[DFT (PBEsol)] Ga₂InP₃ (R3, No. 146): conduction-band effective mass = 0.12 m₀
[GFN1-xTB (tight binding)] Ti₂ZrHfS₈ (Cmm2, No. 35) (remark: doubtful: the gap is so narrow that the bands may be inverted): conduction-band effective mass = 3.06 m₀
[DFT-LDA] Bi₃AsO₇ (P1̄, No. 2), (001)-plane biaxial strain: +1%, cell clamped out of plane: conduction-band effective mass = 0.87 m₀
[revPBE] Tl₂N₂O₃S₃ (Pm, No. 6): conduction-band effective mass = 1.12 m₀
[vdW-DF-cx] CaKCO₃F (P6̄m2, No. 187), biaxially strained by -2% in the (0001) plane: conduction-band effective mass = 0.61 m₀
[WC] CuPt-ordered InGaP2 (R3m), +0.5% uniaxial strain along [0001]: conduction-band effective mass = 0.07 m₀ [experimental value: InGaP2 (partially ordered, R3m): electron mass 0.08 m_e (film, from linear shift of interface free-electron to acceptor line in GaAs/InGaP2 heterostructure, magneto-photoluminescence)]
[DFT (PBE)] Sn₂Mg₂GeO₈ (C2/m, No. 12): conduction-band effective mass = 0.29 m₀
[DFT-LDA] Na₃Cl₂I (P3̄m1, No. 164): conduction-band effective mass = 0.35 m₀
[r2SCAN+D3(BJ)-ATM] ZrSiC2 (P3m1), -1.6% biaxial strain in the (0001) plane: conduction-band effective mass = 0.72 m₀
[DFT (PBE)] thortveitite-type In₂Ge₂O₇: conduction-band effective mass = 0.24 m₀
[DFT (PBEsol)] α-LiH₂N, biaxially strained by -3% in the (110) plane: conduction-band effective mass = 0.55 m₀
[DFT (PBE)] AlSc₂Cu₃O₆ (C2/m, No. 12) (remark: doubtful): conduction-band effective mass = 1.12 m₀
[DFT (PBEsol)] Sc₂Ga₃Sb₅ (Imm2, No. 44), fixed Ga₃Al₂Sb₅ cell: conduction-band effective mass = 0.49 m₀
[optB88-vdW] SnHfTe₄ (I4̄, No. 82), biaxially strained by +1.2% in the (001) plane: conduction-band effective mass = 0.64 m₀
[rVV10] SnO (Pmn21), -3% biaxial strain in the (010) plane, other dimensions held: conduction-band effective mass = 0.30 m₀
[r2SCAN+D3(BJ)] InB₃N₄ (Imm2, No. 44) (remark: doubtful: the gap is so narrow that the bands may be inverted): conduction-band effective mass = 0.63 m₀